Calculated properties

amorphous InGaZnO4 of low density (5.24 g/cm³), In atom (bonded to 5 O; to 6 O without the defect; 2.35 Å from the defect) at an O vacancy (charge +2; the missing O was bonded to 2 In and 1 Ga; nearest metals In at 2.4 Å, Ga at 2.5 Å, In at 2.6 Å, Ga at 3.2 Å and In at 3.4 Å)
functional: r²SCAN
remark: not checked against measurements; a learned potential made the glass; without the cell's charged background, about 0.2 eV higher per unit of positive charge; with the core hole its sign may differ
In 1s BE shift (initial state only) vs. mean In BE of the defect-free film: 0.34 eV
initial-state ΔBE(In 1s) vs. the same atom without the defect: 0.56 eV